Calculated properties

At the HSE level, Pd on Zr's site in monoclinic ZrO2 (P21/c) (charge -3, spin 1/2, about C1 symmetry, nucleus: O with 4 Zr at 2.10 to 2.31 Å, 4.59 Å from the atom with the most spin) shows an oxygen-17 hyperfine interaction tensor eigenvalue closest to zero of -2.09 MHz, a ¹⁷O A-tensor eigenvalue of intermediate magnitude of -2.11 MHz, a ¹⁷O HFC principal value Aii (greatest in magnitude) of -4.41 MHz and a core-polarization contribution to the ¹⁷O isotropic hyperfine coupling constant of 0.51 MHz.
According to ωB97M-V//ωB97X-D3(BJ), the gas-phase dissociation BMe(NMe2)2⁺ → BMe(NMe2) + NMe2⁺ (rearranged) (remark: not checked against measurements) has a D(0 K) of 2.93 eV.
At the r2SCAN with half a core hole level, an O atom (neighbours Ga at 1.89 Å (which has 4 O), Zn at 1.95 Å (5 O), Zn at 1.96 Å (4 O), In at 2.18 Å (6 O)) in amorphous InGaZnO_x (In/Ga/Zn molar ratio 2/1/3) (pristine, quenched model 4, 1 eV broadening, energies calibrated against the measured ZnO peak) (remark: such values missed their lab check; a learned potential made the glass) shows a rising-edge energy at 0.25 Mb in the O K-edge absorption spectrum of 532.64 eV, a spectral centroid Ec of the oxygen K-edge absorption in the range 528 to 548 eV of 539.28 eV, a position of the 1st of 3 absorption peaks at the O K edge of 535.0 eV, an energy of the 2nd of 3 peaks in the O K-edge XANES of 537.2 eV and an O K-edge XAS peak energy E_peak (3rd of 3) of 538.9 eV.
At the rev-vdW-DF2 level, the band of the bend of OH bonded to two Hf (the higher in wavenumber of 2 such; 2 modes per cell) at the reacting site before the step O-H* + Si(nPr)Cl3 → O-Si(nPr)Cl2* + HCl on hydroxylated monoclinic HfO2(-111), with 2.3 terminal OH and 2.3 bridging OH per nm² (1.3 nm² cell) (remark: such values missed their lab check in r2SCAN+rVV10) shows an intensity-weighted band center in the harmonic approximation of 1075 1/cm.
According to r2SCAN+rVV10 on r2SCAN geometries, one impact of a neutral 5 eV F atom on F-bearing amorphous SiO2, rearranged (0 K slab, normal-incidence trajectory whose line lies 0.56 Å from F 1.4 Å under the top and 0.92 Å from Si 2.3 Å under the top) (remark: not checked against measurements; one trajectory, not a mean; a learned potential made the glass) has an irreversible energy change: relaxed slab with the F and all ejecta at rest, over the untouched slab and the free projectile of -0.71 eV.
At the HISS level, a single Si vacancy in the near-interface region of Si2N2O on (001)-oriented Si (site with 4 bonded Si neighbours, 3.5 Å into Si from interface 2) (remark: one site in one model; a nearby site is lower; a lower state of another sort isn't counted; includes a wider rearrangement of the stack; the carrier is trapped on other atoms nearby; not converged with the cell's size; the same calculation in HSE06 missed its lab check) shows an Et − Ev (0/-1), Si of 1.07 eV.
At the r2SCAN+rVV10 level, a parallel-plate capacitor of wurtzite-type AlN(0001) with both Pt(111) plates grounded (8 cation planes thick, fcc Pt strained to fit the film, single domain, with 1/3 F added for each outermost cation at its top interface, polarized away from the top interface, at the interface that the polarization points away from) (remark: not checked against measurements; an interface reacted) shows a surface density of contacts between the film's N and the electrode's Pt of 16.0 per nm², a minimum N(film)–Pt(electrode) interatomic distance d_min of 1.96 Å, an average N(film)–Pt(electrode) contact distance of 2.02 Å, a surface density of contacts between the film's Al and the electrode's Pt of 4.0 per nm², a minimum Al(film)–Pt(electrode) interatomic distance d_min of 2.96 Å and an average Al(film)–Pt(electrode) contact distance of 2.96 Å.
At the rev-vdW-DF2 on r2SCAN+rVV10 geometries level, the reaction Ge-O + HCl → Ge-Cl + H-O of one molecule with one Ge-O bond in GeO2 glass (one scissile bond of 1.75 Å selected for a low-lying transition state, with 4 O around the target Ge and 2 Ge around the leaving O, whose other bond is at 119° to it) (remark: barely checked against measurements; a learned potential made the glass; other bonds change too; probably about 0.2 eV too low, to judge by coupled cluster on molecules; the highest of 3 saddles; a higher saddle may lie on the way) shows an energy of the transition state with respect to the separated reactants (free molecule and glass) of 0.00 eV and a reaction barrier measured from the molecule's most stable state beside the bond of 0.44 eV.